Computed values

compound & space group & functional & volume [Å³/atom] \\
\hline
SrBiVO5 & Pbca & r2SCAN+U & 16 \\